First-principles data

[PET-OMAD-S (machine-learned potential)] monoclinic ordered ZnS0.5Se0.5 in Pm, no. 6, N(Se) (site 2 of 4), 1 out of 8: substitution energy = 2.3 eV
[r2SCAN] Au2GaTe3 in Cc, I substituting for Te (site 3 of 3), 1 in 18: substitution energy = -0.2 eV
[r2SCAN] tetragonal Hf4NbC4 in I4/m, no. 87, niobium-site vanadium, 1 out of 4 (remark: doubtful): substitution energy = 0.4 eV
[PBEsol] NbPt in P4/mmm, Zr substituting for Nb, 1 in 16: substitution energy = -0.4 eV
[r2SCAN] beta-Ga2Se3, Bi(Se) (site 2 of 3), 1 out of 30: substitution energy = 2.1 eV
[PET-MAD-S 1.6 (machine-learned potential)] V-phase Sc2AlSi2, Tl(Al), 1 out of 6: substitution energy = 1.3 eV
[HSE06] A15 Mo3Ge in Pm-3n, no. 223, In(Ge), 1 out of 8: substitution energy = 1.4 eV
[r2SCAN] cubic AgCuAl6 in Fm-3m, no. 225, Co(Cu), 1 out of 4: substitution energy = -0.2 eV
[SevenNet-l3i5 (machine-learned potential)] cubic LaCo2 in Fd-3m, no. 227, Ni(Co), 1 out of 16: substitution energy = -0.4 eV
[LDA] hexagonal YGaO3 in P63cm, Se substituting for O (site 3 of 4), 1 in 18 (remark: doubtful: it includes the strain energy of another functional's geometry): substitution energy = 5.0 eV
[PBEsol] trigonal TiTaGe in P31m, no. 157, Zr(Ti), 1 out of 9: substitution energy = 0.6 eV
[r2SCAN] hexagonal KZnP in P6_3/mmc, no. 194, Te(P), 1 out of 8: substitution energy = 0.7 eV